DFT results

Compound; Symmetry; Functional; Result
Hf-Ru-Pb compound Hf6RuPb2; No. 189; r2SCAN meta-GGA; E_f -0.26 eV atom⁻¹
Mn-Zn compound Mn3Zn11; No. 71; r2SCAN meta-GGA; "elastic shear modulus 52 GPa; E 131 GPa"